Calculated properties

At the optB88-vdW//r2SCAN+rVV10 level, (cyclopentadienyl)trimethoxohafnium adsorbed on native oxide of molybdenum, modeled as amorphous MoO$_{3}$ with 4.1 OH per nm² (1.46 nm² supercell) (remark: not checked against measurements; includes a rearrangement of the surface; one patch of a glass that a learned potential made) shows an E$_{ads}$ of the molecule (negative = bound) of -2.14 eV.
At the rev-vdW-DF2//r2SCAN+rVV10 level, TiCl4 adsorbed on a full inhibitor layer of aniline (bound by aniline → C6H6N* + ½ H2; 4.5 per nm²), less one molecule per cell, on bare TiN(100) slab (1.78 nm² supercell) (remark: not checked against measurements) shows an E$_{ads}$ of the molecule (negative = bound) of -2.37 eV.
At the rev-vdW-DF2//r2SCAN+rVV10 level, HfCl4 adsorbed on a full inhibitor layer of CF3COOH (bound by CF3COOH → C2OF3* + O* + ½ H2; 3.4 per nm²) on clean W(110) (1.48 nm² supercell) (remark: not checked against measurements) shows an E$_{ads}$ of the molecule (negative = bound) of -0.92 eV.
According to rev-vdW-DF2//r2SCAN+rVV10, bis(ethylcyclopentadienyl)ruthenium adsorbed on a full inhibitor layer of acetic acid (bound by AcOH + OH* → C2H3O2* + H2O; 4.1 per nm²), less one molecule per cell, on amorphous TiO2 with 4.1 OH per nm² (1.46 nm² cell) (remark: not checked against measurements; one patch of a glass that a learned potential made) has an E$_{ads}$ of the molecule (negative = bound) of -1.01 eV.